Computed values

Task: estimate the DFT (r2SCAN) result for BiGdSr₂O₆ (space group P2₁/c, #14) (temp. 300 K).
Answer: lattice thermal conductivity (a) 3.2 W/(m K), lattice thermal conductivity (b) 3.1 W/(m K) and lattice thermal conductivity (c) 3.1 W/(m K)

Task: estimate the DFT (r2SCAN) result for La3YO6 (space group R-3) (at 300 K).
Answer: lattice thermal conductivity (a) 7.6 W/(m K), lattice thermal conductivity (b) 7.6 W/(m K) and lattice thermal conductivity (c) 6.6 W/(m K)